1. tetragonal W$_2$TeO$_9$ in #123, +1% biaxial strain parallel to (001): DFT (PBEsol) volume per atom 13.9 Å³/atom
2. tetragonal ordered TiGa$_{0.5}$Al$_{0.5}$ in #123: DFT (PBE) cell parameter a 2.822 Å, lattice constant c 8.021 Å, theoretical density 5.002 g cm⁻³, ⟨d$_{NN}$⟩ 2.810 Å, shortest Ti–neighbor distance in the first coordination shell 2.806 Å, maximum distance from Ti to its first-shell neighbors 2.852 Å
3. monoclinic PtMoS$_3$Se in #6: r2SCAN meta-GGA net magnetization 0.00 Bohr magnetons per atom
4. LiAlO2 in P41212: DFT (PBE) conduction-band effective mass 0.46 m_0
5. Sr2BiTaO6 in P4/mmm: DFT-LDA (remark: without LO-TO splitting) maximum zone-center phonon frequency (no LO-TO splitting) 809 cm^-1
6. rock-salt niobium mononitride, pressurized to 12 GPa: r2SCAN meta-GGA (remark: without LO-TO splitting) maximum zone-center phonon frequency (no LO-TO splitting) 428 cm^-1
7. orthorhombic ordered W$_{0.5}$Mo$_{0.5}$Si$_2$ in #65: DFT (PBE) ΔE$_f$ -0.42 eV/atom
8. Ca2TiSiO6 in P4/mmm, P4/mmm order with 33% unlike pairs: DFT (PBE) total energy with respect to the Fm-3m-ordered phase 56.62 meV per atom
9. hexagonal InCuNi in #194: PET-OMat-S (machine-learned potential) ΔE$_f$ 0.03 eV/atom
10. monoclinic NaHZr$_2$O$_5$ in #8: BLYP (remark: doubtful: it includes the strain energy of another functional's geometry) ΔE$_f$ -2.90 eV/atom
11. Ni2HgSi in P4/mmm: DFT (PBE) stiffness matrix element C13 94.41 GPa, stiffness matrix element C33 171.7 GPa, stiffness matrix element C44 37.69 GPa, ν$_H$ 0.360, longitudinal sound speed in the polycrystalline material 4.239 km/s, polycrystalline transverse sound velocity 1.984 km/s
12. monoclinic Ge$_3$Hf$_3$N$_8$ in #9: DFT (PBE) hole effective mass m$_h$* harmonically averaged over directions 1.693 m_0
13. orthorhombic germanium(IV) sulfide in #43: DFT-LDA energy per atom referenced to the P42/nmc structure -14.68 meV per atom
14. tetragonal CuLiCl$_2$ in #123: DFT (PBEsol) hole effective mass m$_h$* harmonically averaged over directions 1.800 m_0
15. WHfTe4, sheet: SCAN vacuum work function 5.21 eV
16. zinc-blende indium(III) phosphide in #216, -1.5% biaxial strain parallel to (001): PBEsol0 calculated VBM–CBM gap 1.96 eV [experimental value: unstrained InP (F-43m): band gap 1.35 eV (300 K)]